Simulation summary

According to harmonic transition-state theory on RPBE//rev-vdW-DF2, CH₃C(C)CHC(C)CH₃* + O* → CH₃C(C)CHC(C)CH₂* + OH* on Ru(0001) (remark: the barrier may be too low, as DFT didn't follow the whole path) has a log10 of the forward rate constant in s⁻¹ (200 °C, per site at unit coverages) of -1.9, a log10 of the forward rate constant in s⁻¹ (300 °C, per site at unit coverages) of 0.7, a log10 of the forward rate constant in s⁻¹ (400 °C, per site at unit coverages) of 2.6 and a log10 of the backward rate constant in s⁻¹ (300 °C, per site at unit coverages) of 9.1.
According to harmonic transition-state theory on optB88-vdW//rev-vdW-DF2, N₂H₄* + Cl* → NH₂NH* + HCl* on Mo(321) (remark: the same calculation in rev-vdW-DF2 missed its lab check on barriers; only an estimate, as no saddle converged) has a log10 of the forward rate constant in s⁻¹ (200 °C, per site at unit coverages) of -6.6, a log10 of the forward rate constant in s⁻¹ (300 °C, per site at unit coverages) of -3.0, a log10 of the forward rate constant in s⁻¹ (400 °C, per site at unit coverages) of -0.5 and a log10 of the backward rate constant in s⁻¹ (300 °C, per site at unit coverages) of 10.1.